First-principles data

| compound | case | functional | remark | thermochemical threshold at 0 K [eV] |
|---|---|---|---|---|
| gas-phase negative ion formation via e⁻ + SOCl → SCl + O⁻ | - | r2SCAN-D4//ωB97X-D3(BJ) | not checked against measurements | 3.54 |
| the gas-phase dissociative ionization e⁻ + Ru(dmbd) → Ru + dmbd⁺ + 2 e⁻ | dmbd: 2,3-dimethylbutadiene | ωB97M-V//ωB97X-D3(BJ) | not checked against measurements; unsure, as CCSD(T) disagrees; an atom's spin-orbit lowering may be too small | 10.74 |
| gas-phase dissociative electron attachment e⁻ + InCl2(OSiMe3) → InCl2 + OSiMe3⁻ | - | PBE0-D3(BJ)//ωB97X-D3(BJ) | not checked against measurements | 0.77 |
| gas-phase dissociative ionization e⁻ + In(hfac) → In⁺ + hfac + 2 e⁻ | hfac: hexafluoroacetylacetonato | ωB97M-V//ωB97X-D3(BJ) | not checked against measurements | 10.00 |
| gas-phase ion-pair formation e⁻ + Se(NHMe)2 → Se(NHMe)⁻ + NHMe⁺ (rearranged) + e⁻ | - | CCSD(T)//ωB97X-D3(BJ) | not checked against measurements | 6.69 |
| the gas-phase dissociative electron attachment e⁻ + InH3(NCMe) → InH2(NCMe) + H⁻ | NCMe: acetonitrile | PBE0-D3(BJ)//ωB97X-D3(BJ) | not checked against measurements | 2.42 |
| the gas-phase ion-pair formation e⁻ + Co(SiH3)(CO)2 → Co(SiH3)(CO)⁻ + CO⁺ + e⁻ | - | PBE0-D3(BJ)//ωB97X-D3(BJ) | not checked against measurements; a ground state's spin is unsure | 13.53 |
| dissociative electron ionisation of an isolated SeO2F molecule into SeOF⁺, atomic oxygen and 2 outgoing electrons | - | r2SCAN-D4//ωB97X-D3(BJ) | not checked against measurements | 12.67 |
| gas-phase dissociative electron attachment e⁻ + Me-amd → CH3NCNCH3⁻ + CH3 | parent molecule: the neutral radical of the N,N'-dimethylacetamidinato ligand | B2GP-PLYP-D3(BJ)//ωB97X-D3(BJ) | not checked against measurements | 1.51 |
| gas-phase dissociative electron attachment e⁻ + S(OH)(OEt) → S(OEt)⁻ + OH | - | CCSD(T)//ωB97X-D3(BJ) | not checked against measurements | 1.42 |
| the gas-phase dissociative electron attachment e⁻ + AlCl(NMe2) → AlCl + NMe2⁻ | - | r2SCAN-D4//ωB97X-D3(BJ) | not checked against measurements | 1.62 |
| the gas-phase dissociative ionization e⁻ + CrF3 → CrF2⁺ + F + 2 e⁻ | - | ωB97M-V//ωB97X-D3(BJ) | not checked against measurements | 14.32 |
| gas-phase ion-pair formation e⁻ + HfCl4(NCMe) → HfCl4⁻ + MeCN⁺ + e⁻ | NCMe: acetonitrile | r2SCAN-D4//ωB97X-D3(BJ) | not checked against measurements | 11.28 |
| electron-induced loss of a singly charged oxygen cation from gas-phase TiOBr leaving neutral TiBr and 2 free electrons | - | r2SCAN-D4//ωB97X-D3(BJ) | not checked against measurements | 20.77 |
| gas-phase negative ion formation via e⁻ + HfOBr → HfO + Br⁻ | - | r2SCAN-D4//ωB97X-D3(BJ) | not checked against measurements | 0.80 |
| the gas-phase dissociative electron attachment e⁻ + SOBr2 → SBr2 + O⁻ | - | B2GP-PLYP-D3(BJ)//ωB97X-D3(BJ) | not checked against measurements | 2.79 |
| electron-induced fragmentation of a free B(SH) molecule into a singly charged boron cation, neutral SH and 2 outgoing electrons | - | CCSD(T)//ωB97X-D3(BJ) | not checked against measurements | 12.30 |
| gas-phase SiH3⁺ formation via e⁻ + PH(SiH3) → PH + SiH3⁺ + 2e⁻ | - | r2SCAN-D4//ωB97X-D3(BJ) | not checked against measurements | 11.08 |
| reaction WSCl3(g) + e⁻ → WSCl2⁻(g) + Cl(g) | - | B2GP-PLYP-D3(BJ)//ωB97X-D3(BJ) | not checked against measurements; a ground state's spin is unsure | 1.96 |
| gas-phase dissociative electron attachment e⁻ + SnMe2I2 → SnMeI2⁻ + CH3 | - | r2SCAN-D4//ωB97X-D3(BJ) | not checked against measurements | -0.63 |
| process e⁻ + Ge(SH)3 → Ge(SH)2⁻ + SH (DEA, gas phase) | - | r2SCAN-D4//ωB97X-D3(BJ) | not checked against measurements | 0.47 |
| gas-phase ion-pair formation e⁻ + Mg(iPr-amd)2 → Mg(iPr-amd)⁺ + iPr-amd⁻ + e⁻ | iPr-amd: N,N'-diisopropylacetamidinato | B2GP-PLYP-D3(BJ)//ωB97X-D3(BJ) | not checked against measurements | 8.40 |
| gas-phase dissociative electron attachment e⁻ + InH(OMe)2 → In(OMe)2 + H⁻ | - | CCSD(T)//ωB97X-D3(BJ) | not checked against measurements | 2.20 |
| gas-phase dissociative electron attachment e⁻ + In(OMe)2 → In(OMe) + OCH3⁻ | - | ωB97M-V//ωB97X-D3(BJ) | not checked against measurements | -0.40 |